formula  space group  case  theory  remark  result
Fr₂NbOF₅  I4mm, no. 107  -4.5% [100] uniaxial strain  r2SCAN+rVV10  -  energy relative to the unstrained cell 2.251 meV/atom; uniaxial stress, positive in tension -0.745 GPa
alpha′-Ag₃In  -  [001], [110] shear strain component = +2.25%  r2SCAN+SOC  doubtful  energy relative to the unstrained cell 0.214 meV/atom